Relaxed structures from a DFT study of these cases:
- a Ge dangling bond (backed by two Ge and one O) with Sb in place of the Ge near the interface of HfO2 on Ge(001)
- a Ge dangling bond (backed by two Ge and one O) near the interface of HfO2 on Ge(001)

They can include metastable forms and reference structures, such as a clean host or a free molecule. Learned potentials proposed many of the starting structures, and made any amorphous part.

A periodic cell (Ge87H3Hf37O86Sb, charge -2), relaxed in r2SCAN:
214
Lattice="11.3521 0 0 0 11.3521 0 -0.0988 -0.4446 27.7928" pbc="T T T"
Ge 0.419 2.447 0.497
Ge 8.151 5.512 0.53
Ge 5.866 7.94 0.497
Ge 8.68 0.099 0.599
Ge 5.087 3.177 0.639
Ge 2.639 11.328 0.625
Ge 3.333 4.975 0.679
Ge 9.829 7.011 1.658
Ge 7.09 9.801 1.681
Ge 1.216 9.724 1.836
Ge 4.181 1.33 1.94
Ge 10.078 1.413 2.035
Ge 6.919 4.046 2.008
Ge 1.504 4.061 1.984
Ge 4.229 6.858 1.964
Ge 11.282 5.563 3.156
Ge 2.757 8.382 3.225
Ge 8.494 8.413 3.211
Ge 5.659 11.185 3.197
Ge 8.505 2.745 3.355
Ge 0.003 11.19 3.397
Ge 2.801 2.637 3.477
Ge 5.663 5.553 3.459
Ge 7.086 1.223 4.687
Ge 9.921 4.199 4.728
Ge 1.363 6.927 4.66
Ge 4.216 9.792 4.659
Ge 9.881 9.777 4.739
Ge 4.231 4.104 4.822
Ge 7.106 7.025 4.751
Ge 1.384 1.237 4.862
Ge 5.696 2.666 6.146
Ge 2.785 5.553 6.144
Ge -0.021 8.351 6.114
Ge 5.644 8.42 6.13
Ge 11.315 2.734 6.171
Ge 8.519 5.609 6.168
Ge 2.862 11.189 6.183
Ge 8.482 11.206 6.154
Ge 4.213 6.978 7.55
Ge 4.28 1.277 7.599
Ge 9.891 1.292 7.58
Ge 1.401 4.142 7.599
Ge 7.097 4.131 7.55
Ge 9.937 6.988 7.616
Ge 1.4 9.762 7.553
Ge 7.069 9.807 7.586
Ge 5.648 5.55 8.947
Ge -0.015 -0.143 8.95
Ge 5.699 -0.122 9.021
Ge 2.874 2.747 8.981
Ge 8.516 2.749 9.001
Ge 0.007 5.569 9.018
Ge 2.796 8.363 9
Ge 8.541 8.451 9.011
Ge 1.413 1.293 10.33
Ge 7.087 6.975 10.34
Ge 7.111 1.326 10.427
Ge 9.972 4.135 10.44
Ge 4.229 9.797 10.38
Ge 4.259 4.174 10.454
Ge 1.365 6.995 10.485
Ge 9.966 9.852 10.492
Ge 2.814 -0.104 11.755
Ge 0.051 2.659 11.824
Ge 5.717 2.742 11.844
Ge 8.557 5.641 11.773
Ge 5.647 8.362 11.757
Ge 8.603 0.018 11.874
Ge 2.766 5.559 11.868
Ge 0.032 8.452 11.98
Ge 7.07 9.902 13.065
Ge 4.18 1.341 13.174
Ge 7.324 4.051 13.189
Ge 4.205 6.962 13.242
Ge 1.353 4.132 13.3
Ge 10.052 1.333 13.44
Ge 9.929 6.988 13.367
Ge 1.505 9.911 13.363
Ge 5.923 5.631 14.296
Ge 5.537 -0.186 14.443
Ge 8.217 8.362 14.538
Ge 10.869 5.1 14.554
Ge 3.224 8.74 14.636
Ge 2.655 2.546 14.676
Ge 9.186 3.284 14.674
O 6.78 7.222 14.715
Ge 0.293 0.091 14.9
O 4.435 9.989 15.283
H 6.338 0.489 15.576
O 1.504 1.357 15.551
O 5.855 5.203 16.027
H -0.003 5.384 15.963
O 3.545 2.858 16.139
O 2.601 8.468 16.243
O 7.991 8.807 16.26
O 10.892 10.818 16.341
O 8.817 2.992 16.414
O 2.999 5.646 16.373
O 8.463 5.927 16.681
Hf 6.569 7.116 16.851
O -0.002 7.932 17.029
O 4.944 8.04 17.246
O 4.298 0.541 17.335
Hf 1.824 6.92 17.436
O 8.05 0.506 17.468
O 5.794 3.024 17.493
Hf 7.505 4.18 17.469
Hf 3.982 4.412 17.548
O 2.064 10.657 17.547
Hf 3.999 9.798 17.56
Hf 2.406 1.327 17.685
Hf 6.175 1.094 17.94
O 0.246 5.675 17.953
Hf 0.228 9.736 18.031
O 2.185 3.345 18.109
Hf 8.151 9.831 18.134
Hf 9.812 6.74 18.203
O 6.087 10.273 18.182
O 5.823 5.61 18.375
Hf 9.707 1.586 18.452
O 7.601 7.705 18.526
O 0.479 1.228 18.559
O 9.841 8.646 18.849
O 9.831 10.93 18.819
O 2.792 5.689 18.901
O 1.862 8.344 18.903
O 8.028 2.717 19
O 10.449 3.496 18.974
O 8.311 5.256 18.974
Hf 0.894 4.283 19.294
O 3.939 9.904 19.585
O 2.861 1.138 19.743
O 5.739 0.973 19.846
O 4.233 3.767 19.854
Hf 6.764 6.445 19.927
O 0.551 10.23 20.062
O 7.735 10.178 20.112
O 10.209 6.166 20.19
Hf 9.051 4.026 20.468
O 5.933 8.164 20.498
Hf 0.972 0.877 20.632
O 10.07 1.395 20.587
Hf 5.738 10.243 20.578
O 1.247 2.891 20.832
Hf 2.405 9.116 20.756
Hf 4.409 2.086 20.875
Hf 3.395 5.443 20.852
Hf 9.569 10.416 20.928
O 1.234 5.462 21.019
O 7.833 5.444 21.336
O 3.329 7.369 21.334
O 5.354 5.794 21.479
O 10.448 3.927 21.916
Hf 10.977 6.762 21.942
O 9.531 8.599 21.898
O 4.155 9.558 22.046
O 2 10.864 21.984
O 8.05 3.028 22.06
O 0.888 8.342 22.145
O 5.416 0.335 22.204
O 8.348 0.157 22.307
O 10.884 -0.101 22.357
Hf 5.154 7.779 22.404
O 3.215 1.763 22.475
O 5.336 3.162 22.458
O 3.042 4.402 22.535
Hf 1.018 3.901 22.635
Hf 9.673 1.864 22.716
O 6.733 9.248 22.687
Hf 6.752 4.517 22.76
Hf 3.64 -0.11 23.297
O 0.341 2.081 23.413
O 9.539 6.459 23.363
O 6.771 6.726 23.374
Hf 0.582 9.914 23.449
O 0.636 5.727 23.535
Hf 8.372 8.227 23.627
Hf 6.815 -0.134 23.706
Hf 3.882 3.197 23.966
O 4.591 7.495 24.323
O 2.413 9.902 24.317
O 9.553 3.43 24.436
O 10.303 9.103 24.429
O 9.149 1.017 24.55
O 5.002 10.434 24.604
O 6.604 1.691 24.688
O 1.901 3.699 24.661
O 7.385 4.553 24.718
O 4.901 4.744 24.745
O 3.126 1.401 24.917
O 7.934 9.902 24.863
O 0.239 -0.085 25.1
Hf 9.381 5.391 25.075
Hf 1.151 1.738 25.257
Hf 6.081 6.326 25.301
Hf 1.489 5.734 25.442
O 8.132 7.014 25.461
Hf 9.66 10.706 25.548
Hf 8.159 2.505 25.588
Hf 3.689 8.902 25.558
O 2.185 7.538 25.687
O 11.027 5.782 26.178
O 5.223 7.814 26.645
O 11.248 2.514 26.663
O 8.411 0.703 26.936
O 8.62 4.135 26.923
O 2.59 4.964 26.926
H 5.447 2.351 27.009
O 3.392 9.949 27.229
O 9.798 9.925 27.489
O 1.533 0.813 27.57
O 6.67 6.034 27.569
Sb 10.969 8.133 27.65

A periodic cell (Ge87H3Hf37O86Sb, charge -2), relaxed in r2SCAN:
214
Lattice="11.3521 0 0 0 11.3521 0 -0.0988 -0.4446 27.7928" pbc="T T T"
Ge 0.514 2.522 0.504
Ge 8.34 5.65 0.513
Ge 5.977 8.032 0.491
Ge 2.817 0.141 0.638
Ge 8.687 0.217 0.568
Ge 5.303 3.329 0.662
Ge 3.471 5.06 0.652
Ge 10.2 7.178 1.445
Ge 7.185 9.906 1.687
Ge 1.45 9.844 1.799
Ge 4.381 1.465 1.926
Ge 10.162 1.466 1.995
Ge 1.63 4.145 1.958
Ge 7.121 4.2 2.028
Ge 4.352 6.946 1.956
Ge 0.03 5.65 3.085
Ge 8.678 8.439 3.06
Ge 2.899 8.459 3.245
Ge 5.762 11.251 3.212
Ge 0.093 11.225 3.338
Ge 2.929 2.717 3.443
Ge 8.638 2.815 3.362
Ge 5.79 5.65 3.469
Ge 1.462 6.993 4.626
Ge 7.195 1.3 4.678
Ge 10.063 4.286 4.707
Ge 7.271 7.14 4.703
Ge 9.964 9.814 4.681
Ge 4.338 9.869 4.689
Ge 1.499 1.29 4.799
Ge 4.341 4.182 4.806
Ge 5.777 2.718 6.136
Ge 0.055 2.763 6.136
Ge 2.863 5.606 6.122
Ge 8.598 5.653 6.13
Ge 0.045 8.39 6.083
Ge 5.75 8.454 6.116
Ge 8.574 11.243 6.125
Ge 2.924 11.23 6.179
Ge 7.177 4.18 7.538
Ge 4.294 7.025 7.533
Ge 1.453 9.796 7.537
Ge 4.35 1.322 7.584
Ge 9.975 1.336 7.555
Ge 1.483 4.184 7.575
Ge 10.003 7.024 7.596
Ge 7.156 9.855 7.576
Ge 5.677 5.551 8.93
Ge 0.01 11.203 8.94
Ge 5.743 -0.109 9.012
Ge 2.899 2.746 8.979
Ge 8.559 2.759 8.981
Ge 0.043 5.575 9.007
Ge 2.828 8.373 8.974
Ge 8.569 8.444 9.011
Ge 1.429 1.293 10.321
Ge 7.104 6.973 10.338
Ge 7.155 1.341 10.42
Ge 9.996 4.147 10.436
Ge 4.256 9.805 10.359
Ge 4.288 4.177 10.451
Ge 1.403 7.01 10.471
Ge 9.989 9.85 10.491
Ge 2.814 -0.125 11.736
Ge 5.632 8.336 11.747
Ge 0.039 2.638 11.819
Ge 5.71 2.713 11.846
Ge 8.547 5.616 11.785
Ge 8.585 -0.025 11.876
Ge 2.746 5.521 11.857
Ge 0.003 8.402 11.977
Ge 7.052 9.86 13.073
Ge 4.167 1.312 13.177
Ge 7.3 4.038 13.206
Ge 4.179 6.934 13.225
Ge 1.333 4.102 13.31
Ge 1.485 9.889 13.326
Ge 10.028 1.309 13.43
Ge 9.914 6.955 13.401
Ge 5.858 5.584 14.322
Ge 5.487 11.099 14.446
Ge 10.828 5.036 14.564
Ge 8.158 8.298 14.556
Ge 3.161 8.687 14.628
Ge 2.607 2.485 14.672
Ge 9.138 3.233 14.71
O 6.712 7.178 14.746
Ge 0.241 0.03 14.885
O 4.383 9.919 15.28
O 1.452 1.291 15.545
H 6.285 0.417 15.587
H -0.054 5.31 15.98
O 3.482 2.811 16.145
O 5.776 5.17 16.057
O 2.531 8.438 16.236
O 7.937 8.769 16.273
O 10.844 10.752 16.327
O 2.933 5.61 16.369
O 8.776 2.958 16.461
O 8.399 5.894 16.717
Hf 6.504 7.083 16.882
O -0.057 7.903 17.052
O 4.228 0.492 17.322
O 4.859 7.98 17.284
Hf 1.779 6.891 17.44
O 7.988 0.496 17.493
O 5.748 2.984 17.508
Hf 7.457 4.151 17.522
Hf 3.933 4.381 17.541
Hf 3.933 9.75 17.581
O 2.003 10.625 17.565
Hf 2.342 1.299 17.673
Hf 6.096 1.041 17.927
O 0.199 5.656 17.973
Hf 0.172 9.711 18.034
O 2.134 3.318 18.107
Hf 8.097 9.812 18.134
Hf 9.763 6.722 18.226
O 6.032 10.23 18.155
O 5.789 5.574 18.408
Hf 9.643 1.59 18.48
O 0.418 1.219 18.56
O 7.537 7.69 18.55
O 9.781 10.922 18.822
O 2.756 5.667 18.896
O 1.833 8.326 18.907
O 9.785 8.633 18.866
O 10.404 3.496 19.003
O 8.268 5.253 19.018
O 7.989 2.727 19.053
Hf 0.858 4.26 19.3
O 3.903 9.885 19.61
O 2.8 1.113 19.734
O 5.685 0.927 19.845
O 4.182 3.744 19.832
Hf 6.719 6.431 19.962
O 7.685 10.143 20.111
O 0.501 10.211 20.073
O 10.173 6.163 20.214
Hf 9.023 4.041 20.513
O 5.866 8.135 20.542
Hf 0.911 0.866 20.629
O 10.036 1.405 20.602
Hf 5.705 10.209 20.62
Hf 4.357 2.062 20.843
O 1.203 2.872 20.849
Hf 3.362 5.425 20.846
Hf 2.357 9.099 20.763
Hf 9.531 10.383 20.92
O 1.211 5.444 21.02
O 3.275 7.35 21.346
O 7.782 5.446 21.389
O 5.304 5.779 21.516
O 9.479 8.58 21.898
O 10.433 3.978 21.962
Hf 10.964 6.74 21.96
O 1.952 10.856 22.012
O 8.035 3.03 22.101
O 4.092 9.534 22.075
O 5.381 0.298 22.232
O 0.84 8.348 22.159
O 8.3 0.145 22.263
O 10.83 -0.103 22.36
O 5.321 3.114 22.396
O 3.194 1.726 22.466
O 3.034 4.34 22.503
Hf 5.075 7.761 22.452
Hf 1.01 3.896 22.646
Hf 9.644 1.86 22.746
O 6.674 9.252 22.696
Hf 6.68 4.498 22.792
Hf 3.603 -0.138 23.301
O 0.314 2.088 23.43
O 9.553 6.445 23.389
O 6.704 6.758 23.418
O 0.737 5.768 23.544
Hf 0.545 9.927 23.456
Hf 8.342 8.212 23.637
Hf 6.848 -0.103 23.691
Hf 3.899 3.138 23.934
O 4.417 7.424 24.371
O 10.265 9.108 24.414
O 2.377 9.832 24.358
O 8.962 0.974 24.512
O 9.523 3.375 24.467
O 4.957 4.722 24.595
O 4.963 10.383 24.64
O 6.475 1.726 24.657
O 1.923 3.684 24.665
O 7.376 4.553 24.735
O 3.122 1.358 24.9
O 7.881 9.878 24.862
O 0.184 -0.055 25.096
Hf 9.379 5.343 25.096
Hf 1.155 1.734 25.273
Hf 6.083 6.306 25.322
O 8.126 6.987 25.449
Hf 1.538 5.705 25.456
Hf 8.051 2.51 25.597
Hf 3.774 8.993 25.593
Hf 9.609 10.687 25.556
O 11.095 5.681 26.134
O 1.996 7.605 26.132
O 5.276 7.844 26.631
O -0.033 2.573 26.672
O 2.806 4.97 26.835
O 8.323 0.868 26.944
O 8.645 4.188 26.897
H 5.658 2.526 27.016
O 3.509 10.05 27.238
Sb 0.309 8.328 27.321
O 9.678 10.024 27.445
O 1.643 0.903 27.555
O 6.763 6.104 27.595

A periodic cell (Ge87H3Hf37O86Sb, charge -2), relaxed in r2SCAN:
214
Lattice="11.3521 0 0 0 11.3521 0 -0.0988 -0.4446 27.7928" pbc="T T T"
Sb 0.336 8.149 0.153
Ge 8.515 0.39 0.547
Ge 0.425 2.49 0.496
Ge 8.222 5.588 0.546
Ge 5.898 8.015 0.516
Ge 2.652 0.007 0.643
Ge 5.123 3.273 0.71
Ge 3.333 5.061 0.696
Ge 9.924 7.064 1.693
Ge 7.105 9.933 1.669
Ge 4.204 1.375 1.943
Ge 1.238 9.818 1.924
Ge 10.052 1.481 2.029
Ge 6.978 4.143 2.035
Ge 1.477 4.154 1.969
Ge 4.207 6.973 1.957
Ge 11.244 5.592 3.207
Ge 8.513 8.487 3.173
Ge 5.666 11.233 3.232
Ge 2.797 8.501 3.286
Ge 2.791 2.705 3.448
Ge 8.532 2.819 3.396
Ge 5.666 5.652 3.447
Ge 11.336 11.284 3.417
Ge 1.379 6.989 4.633
Ge 7.098 1.289 4.687
Ge 7.127 7.107 4.745
Ge 4.265 9.849 4.742
Ge 9.882 9.834 4.734
Ge 4.24 4.165 4.789
Ge 9.945 4.233 4.811
Ge 1.393 1.316 4.869
Ge 5.69 2.721 6.133
Ge 2.785 5.601 6.123
Ge -0.018 8.395 6.101
Ge 8.481 -0.099 6.153
Ge 11.321 2.763 6.231
Ge 8.507 5.662 6.183
Ge 5.684 8.463 6.185
Ge 2.857 11.247 6.205
Ge 7.083 4.177 7.548
Ge 4.211 7.013 7.546
Ge 4.283 1.337 7.6
Ge 9.891 1.315 7.596
Ge 1.418 4.203 7.602
Ge 9.94 7.04 7.613
Ge 1.391 9.802 7.553
Ge 7.101 9.86 7.614
Ge -0.027 -0.132 8.974
Ge 5.687 -0.088 9.024
Ge 2.854 2.773 8.996
Ge 8.501 2.782 8.994
Ge -0.006 5.602 9.019
Ge 5.625 5.576 8.953
Ge 2.787 8.394 8.993
Ge 8.542 8.474 9.037
Ge 1.402 1.312 10.332
Ge 7.068 7.004 10.33
Ge 7.107 1.353 10.422
Ge 9.961 4.159 10.428
Ge 4.221 9.819 10.37
Ge 4.238 4.199 10.46
Ge 1.363 7.022 10.478
Ge 9.96 9.866 10.518
Ge 2.796 -0.097 11.745
Ge 8.524 5.652 11.748
Ge 0.028 2.667 11.818
Ge 5.678 2.745 11.835
Ge 5.626 8.372 11.752
Ge 8.575 0.018 11.887
Ge 2.734 5.56 11.88
Ge 0.005 8.445 11.99
Ge 7.28 4.076 13.143
Ge 7.048 9.896 13.069
Ge 4.153 1.341 13.169
Ge 4.192 6.963 13.227
Ge 1.319 4.127 13.31
Ge 1.484 9.92 13.345
Ge 10.04 1.334 13.428
Ge 9.891 6.977 13.355
Ge 5.882 5.617 14.302
Ge 5.508 -0.193 14.441
Ge 10.809 5.075 14.548
Ge 8.182 8.339 14.536
Ge 9.113 3.275 14.618
Ge 3.193 8.724 14.618
Ge 2.618 2.525 14.677
O 6.756 7.197 14.707
Ge 0.26 0.067 14.914
O 4.404 9.969 15.247
O 1.474 1.329 15.537
H 6.317 0.479 15.568
O 5.825 5.175 16.019
H 11.258 5.33 15.973
O 3.562 2.83 16.095
O 2.594 8.431 16.215
O 7.984 8.783 16.246
O 8.701 2.987 16.322
O 2.99 5.597 16.329
O 10.876 10.764 16.343
O 8.451 5.897 16.676
Hf 6.566 7.084 16.858
O 0.029 7.879 16.998
O 4.927 7.999 17.225
O 4.3 0.514 17.338
Hf 1.838 6.874 17.409
O 8.088 0.476 17.499
O 5.777 2.982 17.491
Hf 7.482 4.141 17.491
Hf 3.98 4.367 17.522
O 2.067 10.617 17.515
Hf 4.012 9.764 17.566
Hf 2.403 1.271 17.721
Hf 6.191 1.051 17.948
O 0.257 5.617 17.915
Hf 0.243 9.677 18.032
O 2.18 3.3 18.07
Hf 8.166 9.795 18.143
O 6.101 10.243 18.103
Hf 9.822 6.674 18.183
O 5.84 5.572 18.365
Hf 9.714 1.526 18.542
O 7.586 7.681 18.523
O 0.469 1.183 18.575
O 9.843 8.588 18.766
O 2.807 5.645 18.865
O 1.896 8.309 18.869
O 9.844 10.87 18.892
O 8.015 2.69 18.995
O 10.442 3.46 18.97
O 8.323 5.225 18.978
Hf 0.897 4.233 19.273
O 3.968 9.873 19.582
O 2.851 1.09 19.746
O 5.735 0.918 19.847
O 4.225 3.718 19.815
Hf 6.775 6.413 19.93
O 0.621 10.19 20.036
O 7.717 10.167 20.111
O 10.232 6.129 20.17
Hf 9.067 4.002 20.493
O 5.937 8.128 20.495
O 10.05 1.388 20.631
Hf 5.743 10.208 20.634
Hf 0.954 0.827 20.67
Hf 2.42 9.082 20.737
O 1.23 2.842 20.815
Hf 3.403 5.4 20.823
Hf 4.409 2.053 20.863
O 1.256 5.412 20.98
Hf 9.525 10.408 20.993
O 7.837 5.414 21.339
O 3.335 7.326 21.316
O 5.357 5.754 21.457
O 10.461 3.961 21.94
Hf 11.003 6.694 21.938
O 9.501 8.565 21.86
O 4.15 9.519 22.049
O 2.016 10.826 21.987
O 8.063 3.01 22.078
O 0.894 8.298 22.096
O 5.429 0.297 22.223
O 10.904 -0.147 22.359
O 8.36 0.147 22.366
O 5.347 3.122 22.408
Hf 5.145 7.738 22.394
O 3.216 1.724 22.463
O 3.067 4.335 22.486
Hf 1.044 3.86 22.619
O 6.718 9.237 22.654
Hf 9.629 1.86 22.838
Hf 6.73 4.496 22.762
Hf 3.654 -0.136 23.311
O 9.561 6.406 23.349
O 6.775 6.696 23.343
O 0.318 2.067 23.424
Hf 0.636 9.853 23.424
O 0.722 5.704 23.495
Hf 8.368 8.159 23.591
Hf 6.81 -0.169 23.766
Hf 3.916 3.15 23.949
O 4.648 7.509 24.329
O 2.447 9.86 24.31
O 10.366 8.993 24.357
O 9.491 3.343 24.456
O 6.483 1.703 24.636
O 1.936 3.653 24.629
O 4.918 4.749 24.637
O 5.02 10.413 24.627
O 9.021 0.941 24.706
O 7.35 4.527 24.723
O 7.944 9.811 24.831
O 3.14 1.355 24.905
O 0.278 -0.116 25.049
Hf 9.371 5.329 25.076
Hf 1.166 1.705 25.262
Hf 6.1 6.323 25.298
Hf 1.529 5.68 25.427
O 8.121 6.974 25.425
Hf 9.729 10.553 25.47
Hf 7.992 2.511 25.646
O 2.255 7.48 25.611
Hf 3.706 8.878 25.579
O 11.047 5.669 26.084
O -0.07 2.525 26.649
O 5.245 7.821 26.654
O 8.613 4.236 26.901
O 2.721 4.872 26.855
H 5.433 2.5 27.054
O 3.352 9.937 27.24
O 7.88 1.247 27.259
O 9.558 10.347 27.383
O 1.56 0.857 27.588
O 6.716 6.107 27.629

A periodic cell (Ge87H3Hf37O86Sb, charge -1, net moment 1 μB), relaxed in r2SCAN:
214
Lattice="11.3521 0 0 0 11.3521 0 -0.0988 -0.4446 27.7928" pbc="T T T"
Sb 0.096 8.339 0.055
Ge 8.552 0.343 0.533
Ge 0.427 2.474 0.501
Ge 8.213 5.564 0.54
Ge 5.903 8.012 0.51
Ge 2.673 0.007 0.639
Ge 5.12 3.252 0.69
Ge 3.331 5.042 0.711
Ge 9.909 7.009 1.726
Ge 7.119 9.914 1.662
Ge 4.216 1.367 1.946
Ge 1.274 9.807 1.925
Ge 10.064 1.451 2.024
Ge 1.497 4.106 1.992
Ge 6.974 4.116 2.022
Ge 4.244 6.943 1.963
Ge 11.292 5.571 3.222
Ge 8.52 8.477 3.183
Ge 5.681 11.223 3.22
Ge 2.806 8.449 3.284
Ge 8.531 2.791 3.376
Ge -0.007 11.257 3.417
Ge 2.813 2.679 3.469
Ge 5.681 5.619 3.453
Ge 7.102 1.276 4.69
Ge 1.39 6.977 4.664
Ge 7.129 7.092 4.738
Ge 4.258 9.848 4.713
Ge 9.891 9.819 4.741
Ge 4.25 4.15 4.802
Ge 9.931 4.223 4.78
Ge 1.398 1.295 4.866
Ge 5.7 2.708 6.141
Ge 2.799 5.585 6.136
Ge -0.015 8.387 6.115
Ge 11.326 2.763 6.207
Ge 8.515 5.656 6.176
Ge 5.674 8.453 6.163
Ge 2.859 11.232 6.204
Ge 8.488 11.244 6.153
Ge 7.094 4.168 7.548
Ge 4.22 7.007 7.548
Ge 4.289 1.322 7.6
Ge 9.895 1.318 7.587
Ge 1.42 4.189 7.599
Ge 9.944 7.027 7.615
Ge 1.399 9.793 7.559
Ge 7.094 9.852 7.601
Ge -0.02 -0.129 8.965
Ge 5.691 -0.099 9.024
Ge 2.857 2.759 8.992
Ge 8.509 2.777 8.996
Ge 0.001 5.592 9.018
Ge 5.636 5.57 8.95
Ge 2.795 8.387 8.998
Ge 8.535 8.466 9.025
Ge 1.407 1.305 10.333
Ge 7.071 7 10.33
Ge 7.111 1.347 10.417
Ge 4.241 4.193 10.45
Ge 9.968 4.154 10.43
Ge 4.226 9.814 10.374
Ge 1.368 7.015 10.477
Ge 9.957 9.865 10.5
Ge 2.803 -0.101 11.749
Ge 8.533 5.652 11.744
Ge 0.035 2.664 11.818
Ge 5.682 2.742 11.827
Ge 5.629 8.366 11.755
Ge 8.578 0.015 11.882
Ge 2.741 5.555 11.879
Ge 0.005 8.444 11.979
Ge 7.286 4.074 13.13
Ge 7.052 9.893 13.065
Ge 4.159 1.345 13.169
Ge 4.195 6.959 13.232
Ge 1.325 4.124 13.308
Ge 1.484 9.913 13.341
Ge 10.044 1.329 13.422
Ge 9.896 6.978 13.353
Ge 5.895 5.616 14.296
Ge 5.511 -0.195 14.436
Ge 10.814 5.074 14.545
Ge 8.188 8.342 14.535
Ge 9.117 3.275 14.607
Ge 3.19 8.72 14.622
Ge 2.621 2.525 14.68
O 6.762 7.2 14.696
Ge 0.263 0.064 14.908
O 4.393 9.978 15.237
O 1.477 1.325 15.53
H 6.321 0.468 15.567
O 5.842 5.173 16.011
H 11.262 5.327 15.971
O 3.543 2.829 16.113
O 2.587 8.439 16.22
O 7.981 8.792 16.244
O 8.696 2.991 16.309
O 2.995 5.608 16.344
O 10.876 10.769 16.338
O 8.456 5.909 16.665
Hf 6.565 7.09 16.849
O 0.016 7.887 17.001
O 4.937 8.025 17.201
O 4.305 0.518 17.333
Hf 1.828 6.881 17.416
O 8.077 0.478 17.492
O 5.769 2.995 17.496
Hf 7.478 4.151 17.473
Hf 3.972 4.374 17.539
O 2.065 10.625 17.526
Hf 4.007 9.78 17.561
Hf 2.405 1.284 17.717
O 0.251 5.621 17.909
Hf 6.191 1.069 17.953
Hf 0.235 9.685 18.036
O 2.178 3.309 18.091
Hf 8.159 9.799 18.146
Hf 9.818 6.685 18.177
O 6.095 10.253 18.154
O 5.827 5.588 18.356
Hf 9.714 1.53 18.527
O 7.583 7.688 18.516
O 0.474 1.185 18.573
O 9.841 8.591 18.79
O 2.793 5.654 18.881
O 1.87 8.312 18.88
O 9.842 10.874 18.868
O 8.017 2.694 18.98
O 10.445 3.46 18.965
O 8.314 5.231 18.964
Hf 0.891 4.253 19.285
O 3.95 9.874 19.575
O 2.858 1.102 19.747
O 4.227 3.732 19.835
O 5.736 0.94 19.851
Hf 6.766 6.421 19.921
O 0.59 10.196 20.052
O 7.728 10.169 20.12
O 10.233 6.116 20.165
Hf 9.065 4.009 20.473
O 5.933 8.137 20.491
O 10.055 1.379 20.617
Hf 5.738 10.216 20.601
Hf 0.964 0.841 20.659
Hf 2.412 9.085 20.739
O 1.237 2.855 20.822
Hf 3.399 5.409 20.839
Hf 4.412 2.064 20.878
O 1.248 5.425 21.002
Hf 9.547 10.404 20.976
O 7.844 5.43 21.326
O 3.335 7.337 21.318
O 5.359 5.764 21.459
O 10.454 3.937 21.928
Hf 10.983 6.713 21.933
O 9.513 8.564 21.87
O 4.153 9.531 22.04
O 2.012 10.833 21.986
O 8.057 3.014 22.057
O 0.894 8.301 22.108
O 5.426 0.305 22.214
O 10.896 -0.135 22.37
O 8.363 0.149 22.36
O 5.339 3.146 22.439
Hf 5.146 7.75 22.393
O 3.215 1.734 22.472
O 3.058 4.365 22.519
Hf 1.034 3.873 22.626
Hf 6.753 4.5 22.744
O 6.722 9.229 22.664
Hf 9.641 1.863 22.807
Hf 3.653 -0.133 23.303
O 9.539 6.412 23.344
O 0.324 2.071 23.422
O 6.762 6.696 23.354
Hf 0.633 9.865 23.42
O 0.674 5.708 23.514
Hf 8.36 8.168 23.599
Hf 6.81 -0.165 23.742
Hf 3.903 3.168 23.971
O 4.614 7.492 24.326
O 2.447 9.856 24.305
O 9.503 3.372 24.445
O 10.361 9.008 24.372
O 6.514 1.692 24.638
O 5.013 10.411 24.62
O 9.069 0.97 24.683
O 1.919 3.671 24.651
O 7.346 4.534 24.711
O 4.876 4.736 24.759
O 7.944 9.834 24.836
O 3.132 1.369 24.915
O 0.288 -0.117 25.059
Hf 9.373 5.346 25.072
Hf 1.16 1.715 25.256
Hf 6.084 6.314 25.296
Hf 1.506 5.702 25.429
O 8.122 6.981 25.434
Hf 9.726 10.579 25.459
Hf 8.023 2.508 25.628
Hf 3.706 8.883 25.572
O 2.221 7.502 25.677
O 11.033 5.747 26.128
O -0.073 2.521 26.663
O 5.244 7.815 26.652
O 8.618 4.229 26.896
O 2.604 4.924 26.929
H 5.425 2.466 27.037
O 7.949 1.185 27.218
O 3.376 9.94 27.242
O 9.608 10.275 27.386
O 1.559 0.842 27.603
O 6.726 6.105 27.636
